Computed values

Calculations on a Ga atom (bonded to 4 O at 1.78 to 2.01 Å) in non-crystalline InGaZnO4 formed by cooling at 270 kelvin per picosecond (defect-free, quenched sample 1) with LAK on r²SCAN geometries (remark: such values missed their lab check; a learned potential made the glass) yield a quadrupole coupling C_Q of ⁷¹Ga of 35.8 MHz.